First-principles data

- amorphous Si3N4 with 4.3 NH2 and 4.3 NH per nm², reaction N-H* + Ru(tmm)(CO)3 → N-Ru(CO)3(tmm·H)* (Ru(tmm)(CO)3 = tricarbonyl(trimethylenemethane)ruthenium) at a full inhibitor layer of methanesulfonic acid (bound by MeSO3H + NH2* → CH3SO3* + NH3; 3.4 per nm²), 1.16 nm² cell, gas at 10 Pa: transition-state theory on ωB97M-V//r²SCAN+rVV10 (remark: not checked against measurements; a higher saddle may lie on the way; from a constrained structure, not a true saddle; its edge-sharing tetrahedra may be unusually reactive; one patch of a glass that a learned potential made; the product can fall back, so it assumes a further step that takes 1 s; the slab has a lower form; the true top may be higher; with estimated vibrations) log10 of the site-normalized net reaction rate in s⁻¹ at 150 °C, with competing channels neglected -27.9, log10 of the site-normalized net reaction rate in s⁻¹ at 250 °C, with competing channels neglected -22.7, log10 of the site-normalized net reaction rate in s⁻¹ at 350 °C, with competing channels neglected -19.8
- amorphous Ta2O5 with 4.7 OH/nm², reaction O-H* + Ru(EtCp)2 → O-Ru(EtCp)* + EtCpH (Ru(EtCp)2 = bis(ethylcyclopentadienyl)ruthenium) at a full inhibitor layer of acetic acid (bound by AcOH + OH* → C2H3O2* + H2O; 3.9 per nm²), less one molecule per cell,, 1.27 nm² cell, gas at 10 Pa: transition-state theory on r²SCAN+rVV10 (remark: not checked against measurements; no saddle was found; one patch of a glass that a learned potential made; other bonds change too; the products lie above the transition state; the slab has a lower form; with estimated vibrations) log10 of the site-normalized net reaction rate in s⁻¹ at 150 °C, with competing channels neglected -13.2, log10 of the site-normalized net reaction rate in s⁻¹ at 250 °C, with competing channels neglected -8.7, log10 of the site-normalized net reaction rate in s⁻¹ at 350 °C, with competing channels neglected -6.6
- amorphous Al2O3 with 7.2 OH/nm², reaction O-H* + Mo(NtBu)2(NMe2)2 → O-Mo(NtBu)2(NMe2)* + HNMe2 (Mo(NtBu)2(NMe2)2 = bis(tert-butylimido)bis(dimethylamido)molybdenum) at a full inhibitor layer of ethanol (bound by EtOH + OH* → C2H5O* + H2O; 5.4 per nm²), less one molecule per cell,, 1.11 nm² cell, gas at 10 Pa: transition-state theory on optB88-vdW//r²SCAN+rVV10 (remark: not checked against measurements; crowded by its periodic images; from a constrained structure, not a true saddle; one patch of a glass that a learned potential made; the slab has a lower form; the top may be a constrained point on the way into the layer; with estimated vibrations) log10 of the site-normalized net reaction rate in s⁻¹ at 150 °C, with competing channels neglected -18.4, log10 of the site-normalized net reaction rate in s⁻¹ at 250 °C, with competing channels neglected -16.3, log10 of the site-normalized net reaction rate in s⁻¹ at 350 °C, with competing channels neglected -14.9
- amorphous SiO2 with 4.1 OH/nm², reaction Ru(dmbd)(CO)3 → Ru(dmbd)(CO)2* + CO (Ru(dmbd)(CO)3 = tricarbonyl(2,3-dimethylbutadiene)ruthenium) at a full inhibitor layer of (dimethylamino)trimethylsilane (bound by SiMe3(NMe2) + H* → SiC3H9* + C2H7N; 2.8 per nm²), less one molecule per cell,, 1.45 nm² cell, gas at 10 Pa: transition-state theory on rev-vdW-DF2//r²SCAN+rVV10 (remark: not checked against measurements; a spectator ligand has slipped on or left its metal; from a constrained structure, not a true saddle; one patch of a glass that a learned potential made; the constraint may raise the top; the slab has a lower form; the true top may be higher; with estimated vibrations) log10 of the site-normalized net reaction rate in s⁻¹ at 150 °C, with competing channels neglected -33.0, log10 of the site-normalized net reaction rate in s⁻¹ at 250 °C, with competing channels neglected -27.4, log10 of the site-normalized net reaction rate in s⁻¹ at 350 °C, with competing channels neglected -23.5
- hydroxylated m-ZrO2(-111) slab carrying 4.5 bridging OH per nm², reaction Zr(NMe2)4 → Zr(NMe2)3* + NMe2* (Zr(NMe2)4 = tetrakis(dimethylamido)zirconium) at a full inhibitor layer of bis(dimethylamino)dimethylsilane (bound by SiMe2(NMe2)2 + H* → SiC4H12N* + C2H7N; 2.3 per nm²), 1.33 nm² cell, gas at 10 Pa: transition-state theory on ωB97M-V//r²SCAN+rVV10 (remark: not checked against measurements; from a constrained structure, not a true saddle; the final products' energy is unknown; the reference layer relaxed to a lower form; with estimated vibrations) log10 of the site-normalized net reaction rate in s⁻¹ at 150 °C, with competing channels neglected -63.4, log10 of the site-normalized net reaction rate in s⁻¹ at 250 °C, with competing channels neglected -52.9, log10 of the site-normalized net reaction rate in s⁻¹ at 350 °C, with competing channels neglected -45.7
- clean ruthenium (0001) surface, reaction Ru(chd)(CO)3 → Ru(chd)(CO)3* (between the inhibitors; Ru(chd)(CO)3 = tricarbonyl(1,3-cyclohexadiene)ruthenium) at a full inhibitor layer of pyridine (bound by pyridine → pyridine*; 2.5 per nm²), 1.57 nm² cell, gas at 10 Pa: transition-state theory on optB88-vdW//r²SCAN+rVV10 (remark: not checked against measurements; from a constrained structure, not a true saddle; the inhibitors move aside, over an unknown barrier; the top may be a constrained point on the way into the layer; with estimated vibrations) log10 of the site-normalized net reaction rate in s⁻¹ at 150 °C, with competing channels neglected -11.7, log10 of the site-normalized net reaction rate in s⁻¹ at 250 °C, with competing channels neglected -10.1, log10 of the site-normalized net reaction rate in s⁻¹ at 350 °C, with competing channels neglected -9.1
- amorphous HfO2 with 6.7 OH/nm², reaction Hacac → acac* + H* (by O-H scission; Hacac = acetylacetone (enol)), 1.19 nm² cell, gas at 10 Pa: transition-state theory on optB88-vdW//r²SCAN+rVV10 (remark: r2SCAN+rVV10 missed its lab check on sticking probabilities; one patch of a glass that a learned potential made; the product can fall back, so it assumes a further step that takes 1 s; with estimated vibrations) log10 of the site-normalized net reaction rate in s⁻¹ at 150 °C, with competing channels neglected -1.6, log10 of the site-normalized net reaction rate in s⁻¹ at 250 °C, with competing channels neglected -2.3, log10 of the site-normalized net reaction rate in s⁻¹ at 350 °C, with competing channels neglected -4.1, log10 of the site-normalized net reaction rate in s⁻¹ at 450 °C, with competing channels neglected -5.5
- amorphous MoO3 with an OH density of 4.1 nm⁻², as a model of native Mo oxide, reaction O-H* + Hf(NO3)4 → O-Hf(NO3)3* + HNO3, 1.46 nm² cell, gas at 10 Pa: transition-state theory on rev-vdW-DF2//r²SCAN+rVV10 (remark: this method missed its lab check on sticking probabilities; a structure isn't fully relaxed; one patch of a glass that a learned potential made) log10 of the site-normalized net reaction rate in s⁻¹ at 150 °C, with competing channels neglected 4.0, log10 of the site-normalized net reaction rate in s⁻¹ at 250 °C, with competing channels neglected 3.5, log10 of the site-normalized net reaction rate in s⁻¹ at 350 °C, with competing channels neglected 2.8, log10 of the site-normalized net reaction rate in s⁻¹ at 450 °C, with competing channels neglected 2.2
- bare Cu(111), reaction Ru(EtCp)2 → Ru(EtCp)* + EtCp* (Ru(EtCp)2 = bis(ethylcyclopentadienyl)ruthenium) at a full inhibitor layer of aniline (bound by aniline → C6H6N* + ½ H2; 5.4 per nm²), less one molecule per cell,, 1.48 nm² cell, gas at 10 Pa: transition-state theory on optB88-vdW//r²SCAN+rVV10 (remark: not checked against measurements; a surface atom is drawn up, over an unknown barrier; from a constrained structure, not a true saddle; the final products' energy is unknown; the top may be a constrained point on the way into the layer; with estimated vibrations) log10 of the site-normalized net reaction rate in s⁻¹ at 150 °C, with competing channels neglected -53.6, log10 of the site-normalized net reaction rate in s⁻¹ at 250 °C, with competing channels neglected -43.4, log10 of the site-normalized net reaction rate in s⁻¹ at 350 °C, with competing channels neglected -36.5
- OH-covered Cu2O(100) (5.6 bridging OH per nm²), a model for native Cu oxide, reaction Ru(tmm)(CO)3 → Ru(tmm)(CO)2* + CO (Ru(tmm)(CO)3 = tricarbonyl(trimethylenemethane)ruthenium) at a full inhibitor layer of 3-hexyne (bound by hexyne + H* → C6H11*; 2.8 per nm²), 1.43 nm² cell, gas at 10 Pa: transition-state theory on optB88-vdW//r²SCAN+rVV10 (remark: not checked against measurements; a higher saddle may lie on the way; an unconfirmed saddle; the separated products may be too high; with estimated vibrations) log10 of the site-normalized net reaction rate in s⁻¹ at 150 °C, with competing channels neglected -25.9, log10 of the site-normalized net reaction rate in s⁻¹ at 250 °C, with competing channels neglected -21.0, log10 of the site-normalized net reaction rate in s⁻¹ at 350 °C, with competing channels neglected -17.8
- H/O/TiN(111) with a full O layer on the next-layer N sites and an H:O ratio of 1:3, H sitting on O, reaction O-H* + HfCpCl3 → O-HfCl3* + CpH (HfCpCl3 = trichloro(cyclopentadienyl)hafnium), 0.93 nm² cell, gas at 10 Pa: transition-state theory on rev-vdW-DF2//r²SCAN+rVV10 (remark: this method missed its lab check on sticking probabilities; with estimated vibrations) log10 of the site-normalized net reaction rate in s⁻¹ at 150 °C, with competing channels neglected -3.1, log10 of the site-normalized net reaction rate in s⁻¹ at 250 °C, with competing channels neglected -2.9, log10 of the site-normalized net reaction rate in s⁻¹ at 350 °C, with competing channels neglected -2.8, log10 of the site-normalized net reaction rate in s⁻¹ at 450 °C, with competing channels neglected -2.6
- amorphous Si2N2O slab bearing NH2 (1.7 nm⁻²), OH (3.4 nm⁻²) and NH (3.4 nm⁻²), reaction O-H* + HfCl4 → O-HfCl3* + HCl, 1.18 nm² cell, gas at 10 Pa: transition-state theory on optB88-vdW//r²SCAN+rVV10 (remark: r2SCAN+rVV10 missed its lab check on sticking probabilities; includes a surface proton's move; its edge-sharing tetrahedra may be unusually reactive; one patch of a glass that a learned potential made; the adsorbed by-product has given its proton to another atom; the saddle may be that of another motion; the slab has a lower form) log10 of the site-normalized net reaction rate in s⁻¹ at 150 °C, with competing channels neglected 0.9, log10 of the site-normalized net reaction rate in s⁻¹ at 250 °C, with competing channels neglected 3.5, log10 of the site-normalized net reaction rate in s⁻¹ at 350 °C, with competing channels neglected 4.0, log10 of the site-normalized net reaction rate in s⁻¹ at 450 °C, with competing channels neglected 4.0
- clean tungsten (110) surface, reaction Mo(NtBu)2(NMe2)2 → Mo(NtBu)(NMe2)2* + NtBu* (Mo(NtBu)2(NMe2)2 = bis(tert-butylimido)bis(dimethylamido)molybdenum) at a full inhibitor layer of pyridine (bound by pyridine → C5H4N* + ½ H2; 4.7 per nm²), less one molecule per cell,, 1.48 nm² cell, gas at 10 Pa: transition-state theory on rev-vdW-DF2//r²SCAN+rVV10 (remark: not checked against measurements; from a constrained structure, not a true saddle; the final products' energy is unknown; the inhibitors move aside, over an unknown barrier; with estimated vibrations) log10 of the site-normalized net reaction rate in s⁻¹ at 150 °C, with competing channels neglected -56.9, log10 of the site-normalized net reaction rate in s⁻¹ at 250 °C, with competing channels neglected -47.3, log10 of the site-normalized net reaction rate in s⁻¹ at 350 °C, with competing channels neglected -40.8
- bare Mo(110), reaction MoCl5 → MoCl4* + Cl* at a full inhibitor layer of N,N-dimethylaniline (bound by PhNMe2 → C8H10N* + ½ H2; 2.0 per nm²), less one molecule per cell,, 1.54 nm² cell, gas at 10 Pa: transition-state theory on rev-vdW-DF2//r²SCAN+rVV10 (remark: not checked against measurements; an upper limit; other bonds change too; with estimated vibrations) log10 of the site-normalized net reaction rate in s⁻¹ at 250 °C, with competing channels neglected 4.1, log10 of the site-normalized net reaction rate in s⁻¹ at 400 °C, with competing channels neglected 4.1, log10 of the site-normalized net reaction rate in s⁻¹ at 550 °C, with competing channels neglected 4.0
- amorphous TiO2 with 4.1 OH/nm², reaction O-H* + Ru(tmm)(CO)3 → O-Ru(CO)3(tmm·H)* (Ru(tmm)(CO)3 = tricarbonyl(trimethylenemethane)ruthenium) at a full inhibitor layer of acetic acid (bound by AcOH + OH* → C2H3O2* + H2O; 4.1 per nm²), less one molecule per cell,, 1.46 nm² cell, gas at 10 Pa: transition-state theory on r²SCAN+rVV10 (remark: not checked against measurements; one patch of a glass that a learned potential made; the product can fall back, so it assumes a further step that takes 1 s; with estimated vibrations) log10 of the site-normalized net reaction rate in s⁻¹ at 150 °C, with competing channels neglected -4.9, log10 of the site-normalized net reaction rate in s⁻¹ at 250 °C, with competing channels neglected -5.3, log10 of the site-normalized net reaction rate in s⁻¹ at 350 °C, with competing channels neglected -6.6
- bare TiSi2(001) in the C54 phase, reaction Hf(NMe2)4 → Hf(NMe2)3* + NMe2* (Hf(NMe2)4 = tetrakis(dimethylamido)hafnium) at a full inhibitor layer of trimethoxy(propyl)silane (bound by Si(nPr)(OMe)3 → SiC5H13O2* + CH3O*; 1.3 per nm²), 1.57 nm² cell, gas at 10 Pa: transition-state theory on r²SCAN+rVV10 (remark: not checked against measurements; from a constrained structure, not a true saddle; the slab has a lower form; with estimated vibrations) log10 of the site-normalized net reaction rate in s⁻¹ at 150 °C, with competing channels neglected -22.1, log10 of the site-normalized net reaction rate in s⁻¹ at 250 °C, with competing channels neglected -19.3, log10 of the site-normalized net reaction rate in s⁻¹ at 350 °C, with competing channels neglected -17.4